Simulation summary

compound; system; theory; remark; result
single Au adatom on unpassivated W-terminated WC(0001); not reacted with the substrate; RPBE; the same calculation in r2SCAN+rVV10 missed its lab check; energy released on adsorbing a free atom from vacuum (positive if exothermic) 3.03 eV
gaseous ZnHMe; name: hydrido(methyl)zinc; binary-encounter-Bethe (BEB) theory on Hartree-Fock orbitals with an ωB97M-V threshold; not checked against measurements; "Maxwell-averaged electron ionisation rate coefficient ⟨σv⟩ at Te = 2 eV 1.7e-16 m³/s; Maxwell-averaged electron ionisation rate coefficient ⟨σv⟩ at Te = 3 eV 1.4e-15 m³/s; Maxwell-averaged electron ionisation rate coefficient ⟨σv⟩ at Te = 5 eV 8.9e-15 m³/s; Maxwell-averaged electron ionisation rate coefficient ⟨σv⟩ at Te = 10 eV 4.6e-14 m³/s"
interstitial hydrogen near the interface between amorphous HfO₂ and the underlying amorphous In₃GaZn₂O₈; on the a-In₃GaZn₂O₈ side, 6.3 Å from interface 1, bonds: 1 O at charge +1, 2 In at charge -1, Fermi level at the valence band maximum of a-In₃GaZn₂O₈, chemical potential from H₂ molecules; HSE06 hybrid DFT; "one site in one model; its depth differs with its charge; not checked against measurements"; E_form(q = -1) 3.55 eV
Mo((CH3)3CNH)(NH2) adsorbed on Mo/N-terminated β-Mo2N(001); -; RPBE//rev-vdW-DF2; "the same calculation in rev-vdW-DF2 missed its lab check; the program warned about an electronic state"; formation energy relative to Mo(s), CH₄(g), NH₃(g) and H₂(g) 3.37 eV